First-principles data

InGaZnO4 [P2/m], Ga on Zn's site next to N on O's site, Ga and Zn ordered in rows, charge 0, on the O site with 2 Ga at 1.89 to 1.90 Å and 2 Zn at 1.99 to 2.34 Å, atom: Ga with 4 O at 1.90 to 2.00 Å and 1 N at 2.00 Å, part of the defect by HSE06 ΔSCF on r²SCAN geometries (remark: such values missed their lab check, which had only other elements) -> core-level Ga 2p binding-energy shift (relative to the perfect crystal) -0.30 eV